Simulation summary

Compound; Space group; Case; Functional; Density of states within about 0.2 eV of the Fermi level [states/eV per atom]
titanium niobium oxide TiNbO4; Cmmm, no. 65; (100) slab, 9.9 Å film; PBE; 0.452